Formula & Space group & System & Method & Result \\
\hline
rocksaline MgWN2 & - & - & r²SCAN, quasi-harmonic to first order & thermal expansion along c at 300 K by r2SCAN 6.0 10⁻⁶/K \\
scheelite-type CaMoO4 & I4_1/a & (114) face & r²SCAN+rVV10 & surface energy 0.83 J/m² \\
TcAlSi & I4mm & - & DFT-r2SCAN & density 6.34 g/cm³; cohesive energy 5.51 eV/atom \\
Na3ReO5 & P3_121 & - & DFT-r2SCAN & energy of formation -1.94 eV per atom \\
monoclinic ZrO2 & P21/c & (-111) surface & DFT-r2SCAN & ionization potential 6.83 eV \\
Rh2(SO4)3 & R-3 & (01-12) face, on: cation & DFT-r2SCAN & adsorption energy of CO on a metal or metalloid ion -2.17 eV; adsorption energy of H2O on a metal or metalloid ion -2.01 eV; adsorption energy of CO on a metal or metalloid ion less that of H2O -0.17 eV \\
V6MoTc2 & I4/mmm & - & DFT-r2SCAN & bulk modulus 235 GPa \\
G-phase Hf6Ni16Ge7 & - & C_i defect & DFT-r2SCAN & binding energy of one added C atom 1.49 eV; volume that one added C atom takes up 1.0 Å³; change of the cell's net moment with one C atom added 0.00 μB \\